Calculated properties

compound & space group & system & theory & remark & net magnetic moment μ [μB/atom] \\
\hline
Ga2Pt4MnRe & R-3m, rhombohedral & pressure: 1.5 GPa & DFT-PBE & doubtful: the cell may not be fully relaxed & 0.71 \\